Calculated properties

## pyrite-type NiAs2 [Pa-3], holes
HSE06 with spin–orbit coupling results
thermoelectric power at room temperature and a carrier density of 1e+18 cm⁻³: 32 μV K⁻¹
thermoelectric power at room temperature and a carrier density of 1e+19 cm⁻³: 32 μV K⁻¹
thermoelectric power at room temperature and a carrier density of 1e+20 cm⁻³: 33 μV K⁻¹
thermoelectric power at room temperature and a carrier density of 1e+21 cm⁻³: 30 μV K⁻¹

## C40 CrSi2 [P6222], at 300 K
r2SCAN results
cutoff frequency for 50% of the phonon heat transport: 168 1/cm
cutoff frequency for 90% of the phonon heat transport: 331 1/cm